Simulation summary

HNMe2 adsorbed on Cu(100), with half a layer of Cl in fourfold hollows (c(2×2)), molecular adsorption, coverage 0.99 nm⁻²; r2SCAN+rVV10; d_min(H_ads···Cl_surf), nonbonded 2.89 Å